Computed values

CaLu3Mg2Ga3 (Amm2) was studied in r²SCAN, where its bulk modulus equals 60 GPa. Within r²SCAN, Pd5SnP (P4/mmm) is found to have a density of 10.37 g/cm³, an energy above competing phases of -35 meV/atom, a cohesive energy of 4.43 eV/atom and a states at Fermi level of 0.44 per eV per atom. BaMoO3 (P4/mmm) was studied in HSE06, where its band gap by HSE06 equals 1.10 eV. Within PBE, Cs2NaYF6 (Fm-3m) is found to have a shear modulus of 16.1 GPa and a Young's modulus of 41 GPa.